Computed values

With PBEsol, we obtain for the (110) facet of intermetallic Au₈Ag₃In₂ (Cmmm, No. 65) (14.0 Å thick film) a surface energy of 0.90 J/m2.

Calculations on the neutral B interstitial (Bᵢ) in intermetallic SrCu₂Al₃ (Cmcm, No. 63) (24 atoms per supercell, pure elements as reference) with optB88-vdW (remark: doubtful: it includes the strain energy of another functional's geometry) yield a defect formation energy of 1.23 eV.